DFT results

OH-terminated α-cristobalite SiO<sub>2</sub>(101) with 4.9 OH nm⁻² as single silanols, reaction O-AlEt(OH)* + H2O → O-Al(OH)2* + C2H6 (co-reactant's ligand exchange; following O-H* + AlEt3 → O-AlEt2* + C2H6 and then O-AlEt2* + H2O → O-AlEt(OH)* + C2H6; the grafted Al is bonded to one O and one OH of the surface), 1.63 nm² cell | transition-state theory on HSE06-D3(BJ)//r2SCAN+rVV10 with a ωB97M-V cluster correction (remark: r2SCAN+rVV10 missed its lab check on barriers) | log10(r/s⁻¹) per free site from the gas at 1 Torr and 200 °C -2.7 | log10(r/s⁻¹) per free site from the gas at 1 Torr and 300 °C -1.9 | log10(r/s⁻¹) per free site from the gas at 1 Torr and 400 °C -1.3 | log10(k<sub>f</sub>/s⁻¹) at 100 °C starting from the adsorbed pre-reaction complex -6.2 | log10(k<sub>f</sub>/s⁻¹) at 200 °C starting from the adsorbed pre-reaction complex -2.2 | log10(k<sub>f</sub>/s⁻¹) at 300 °C starting from the adsorbed pre-reaction complex 0.4